{"formula": "In vacancy near the interface of Al2O3 on In-terminated InP(001)", "case": "at 1.2 Å into InP off interface 1, the cation-terminated InP (001) upper face bordering Al2O3, with bonds to 2 O and 2 P", "xc": "HISS", "remark": "one site in one model; the defect moves or rebonds away from this site; the same calculation in HSE06 missed its lab check", "effective correlation energy U_eff at charge state -1 [eV]": 0.52}
{"formula": "substitutional N on an O site near the amorphous HfO2/amorphous InGa3Zn2O8 interface", "case": "a-HfO2 side, 1.9 Å from interface 1, local coordination 3 Hf + 1 Zn", "xc": "HISS", "remark": "one site in one model; includes a wider rearrangement of the stack; the same calculation in HSE06 missed its lab check", "effective correlation energy U_eff at charge state +1 [eV]": 1.11, "effective correlation energy U_eff at charge state 0 [eV]": -1.10}
{"formula": "an N vacancy near the interface of Al2SiO5 on GaN(0001)", "case": "1.5 Å into the GaN from interface 1, the Ga face, (0001), of GaN against Al2SiO5, at a site bonded to 4 Ga", "xc": "DFT-r2SCAN", "remark": "one site in one model; the defect moves or rebonds away from this site; includes a wider rearrangement of the stack; not converged with the cell's size; the same calculation in HSE06 missed its lab check", "effective correlation energy U_eff at charge state +2 [eV]": -0.51, "effective correlation energy U_eff at charge state +1 [eV]": 1.20}
{"formula": "Ge on Hf's site near the interface of monoclinic HfO2(001) on amorphous SiO2", "case": "distance from interface 2 into m-HfO2: 0.5 Å, site bonded to 7 oxygen atoms", "xc": "TASK", "remark": "one site in one model; the same calculation in HSE06 missed its lab check", "effective correlation energy U_eff at charge state -1 [eV]": -0.75}